Simulation summary

interstitial H near the interface between nitrided SiO2 and the (11-20) face of 4H-SiC, 2.1 Å deep in the amorphous SiO2 measured from interface #1, number of bonds: 1 to N for charge +1 e, 1 to Si for charge -1 e by r²SCAN (remark: one site in one model; a metastable level in HSE06; its rebonding leaves an atom further out short of a bond; the same calculation in HSE06 missed its lab check) → position of the 0/-1 charge transition level relative to the valence-band maximum of 4H-SiC 1.35 eV
Si vacancy near the interface of an Al2O3 layer on 4H-SiC(0001), Si-face 4H-SiC (0001) with Al2O3, interface 1, site 0.8 Å inside the 4H-SiC bonded to 3 C atoms and 1 O atoms by TASK (remark: one site in one model; a metastable level in HSE06; includes a wider rearrangement of the stack; a broken-symmetry spin state; the same calculation in HSE06 missed its lab check) → position of the -1/-2 charge transition level relative to the valence-band maximum of 4H-SiC 1.35 eV